Compound & Symmetry & System & Functional & Remark & Surface energy [J/m²] \\
\hline
Mg2Tl & P-62m & (10-10) surface, 7.0 Å film & PBEsol & - & 0.65 \\
MgAgAs-type ErPtSb & - & (110) surface plane, thickness t = 4.6 Å & CHGNet 0.3.0 (machine-learned potential) & - & 0.52 \\
Sc6S5 & C2/m & (110) surface plane, thickness t = 15.5 Å & PET-OMAD-S (machine-learned potential) & - & 1.12 \\
Pd2Bi & Cmc2_1 & (110) surface plane, thickness t = 10.1 Å & r2SCAN+SOC & doubtful: it includes the strain energy of another functional's geometry & 0.51 \\
Ni4Zn & I4/m & (110) surface plane, thickness t = 11.8 Å & PBEsol & - & 2.81 \\
Ca2HfIr3 & P6_3/mmc & (10-10) surface plane, thickness t = 9.8 Å & r2SCAN & - & 1.45 \\
ThCuPO & P4/nmm & (100) surface plane, thickness t = 7.7 Å & HSEsol & doubtful: it includes the strain energy of another functional's geometry & 1.60 \\
CuZnBi & F-43m & (110) surface, 10.9 Å film & r2SCAN & - & 0.57 \\
Li2MgIn & Fm-3m & (110) surface plane, thickness t = 11.7 Å & PET-OMAD-S (machine-learned potential) & - & 0.66 \\
SnZrBr6 & R-3 & (11-20) surface plane, thickness t = 10.2 Å & PET-OMat-S (machine-learned potential) & - & 0.09 \\
Hf6In5Sb & Cmmm & (010) surface plane, thickness t = 6.6 Å & r2SCAN & - & 1.35 \\
Ti3Pd4In2 & P-3m1 & (10-10) surface plane, thickness t = 15.4 Å & r2SCAN & - & 1.56 \\
IrNi3 & P4/mmm & (110) surface plane, thickness t = 9.2 Å & LDA & doubtful: it includes the strain energy of another functional's geometry & 3.33 \\
CoPt & R3m & (11-20) surface plane, thickness t = 6.7 Å & r2SCAN & - & 2.03 \\
Ag3Te & P6_3/mmc & (11-20) surface plane, thickness t = 9.2 Å & r2SCAN+SOC & doubtful: it includes the strain energy of another functional's geometry & 0.39 \\
MgHf2Zr & P4mm & (110) surface plane, thickness t = 4.4 Å & SCAN+rVV10 & doubtful: it includes the strain energy of another functional's geometry & 1.64 \\
Ti2ZnO & Cmcm & (001) surface plane, thickness t = 4.1 Å & r2SCAN & - & 1.44 \\
tetragonal MgF2 & - & (110) surface plane, thickness t = 16.4 Å & HSE06 & - & 0.65 \\
CoPt4Ni4 & I4/mmm & (100) surface plane, thickness t = 7.9 Å & PBEsol & - & 2.50 \\
Y2GaSi2 & Immm & (100) surface, 6.0 Å film & HSE06 & doubtful: it includes the strain energy of another functional's geometry & 1.42 \\
Au6Cu3Ga2 & P-1 & (100) surface plane, thickness t = 13.7 Å & PBEsol & doubtful: the cells may differ in a second way, such as a distortion that only some of them made, so their differences needn't come from the stated change & 1.13 \\
WMoIrAg & Pmma & (100) surface plane, thickness t = 8.9 Å & HSEsol & doubtful: it includes the strain energy of another functional's geometry & 2.51 \\
Ba2SrZn2Ga2 & R-3m & (11-20) surface, 9.0 Å film & optB88-vdW & doubtful: it includes the strain energy of another functional's geometry & 0.64 \\
LaZnSi & P6_3/mmc & (11-20) surface plane, thickness t = 4.2 Å & HSE12s & doubtful: it includes the strain energy of another functional's geometry & 1.24 \\